DFT results

With DFT (r2SCAN), we obtain for Al4Ti2Zr in I4/mmm, #139 a real part ε1 of the complex permittivity for 633 nm light of 2.9 and an imaginary part of the dielectric function at 633 nm of 20.